Calculated properties

Formula  Symmetry  System  Functional  E_vac − EF [eV]
TaNi3  Pmmn  (100) surface, 6.4 Å film  DFT (PBE)  4.77
TiTaRu2(110) surface  Fm-3m, #225  6.6 Å slab  DFT (PBEsol)  4.66
MoP2 (molybdenum diphosphide)  C2/m, #12  (100) face, 11.1 Å slab  DFT (PBEsol)  4.66
Ti4CS(100) surface  I-4m2, #119  6.7 Å slab  RPBE  2.94